1. Y6PtAs2Te3 (space group C2/m): r²SCAN+rVV10 resistivity–mean free path product along the worst axis 48.0 ×10⁻¹⁶ Ω m²
2. Zr3CrAl3Ge2 (space group P-62m): DFT (r2SCAN) resistivity–mean free path product along the worst axis 31.1 ×10⁻¹⁶ Ω m²
3. NbRh6Ga5 (space group Immm): DFT (r2SCAN) resistivity–mean free path product along the worst axis 77.8 ×10⁻¹⁶ Ω m²
4. ZrGa2 (space group Imma): DFT (r2SCAN) resistivity–mean free path product along the worst axis 44.3 ×10⁻¹⁶ Ω m²
5. PtAgAu (space group P3m1): DFT (r2SCAN) resistivity–mean free path product along the worst axis 15.2 ×10⁻¹⁶ Ω m²
6. TaMn2Al5 (space group I4/mmm): DFT (r2SCAN) resistivity–mean free path product along the worst axis 18.6 ×10⁻¹⁶ Ω m², spin polarization P of the electric current -2 %
7. CaLaZn4 (space group Imm2): DFT (r2SCAN) resistivity–mean free path product along the worst axis 18.1 ×10⁻¹⁶ Ω m²
8. Y2Al3Si (space group Pmm2): DFT (r2SCAN) resistivity–mean free path product along the worst axis 29.4 ×10⁻¹⁶ Ω m²
9. alpha-V3S: DFT (r2SCAN) resistivity–mean free path product along the worst axis 26.9 ×10⁻¹⁶ Ω m²
10. ScHf3 (space group Imm2): DFT (r2SCAN) resistivity–mean free path product along the worst axis 29.5 ×10⁻¹⁶ Ω m²
11. ordered Mg0.5Zn0.5Pd3 (space group P4/mmm): DFT (r2SCAN) resistivity–mean free path product along the worst axis 8.51 ×10⁻¹⁶ Ω m²
12. Rh2HfAl (space group P4/mmm): DFT (r2SCAN) resistivity–mean free path product along the worst axis 57.8 ×10⁻¹⁶ Ω m²
13. Ti2MoAl2 (space group C2/m): DFT (r2SCAN) resistivity–mean free path product along the worst axis 19.9 ×10⁻¹⁶ Ω m²
14. Fe3Co2Ir3 (space group Pmmm): DFT (r2SCAN) resistivity–mean free path product along the worst axis 13.1 ×10⁻¹⁶ Ω m², spin polarization P of the electric current 38 %
15. BaLaAg2 (space group P21/m): DFT (r2SCAN) resistivity–mean free path product along the worst axis 29.0 ×10⁻¹⁶ Ω m²
16. Ti5WZn4 (space group P4/mmm): DFT (r2SCAN) resistivity–mean free path product along the worst axis 49.1 ×10⁻¹⁶ Ω m²